Calculated properties

compound & functional & remark & barrier along the proposed path, relative to the gas-phase reactant [eV] \\
\hline
*SiCl$_4$ → *SiCl$_3$ + *Cl over Mo(111) & rev-vdW-DF2 & this method missed its lab check; it probably has a faster way to split; no saddle, as the path falls straight to the products; a reactant or product has no intact minimum; further bonds break past the saddle & -0.99 \\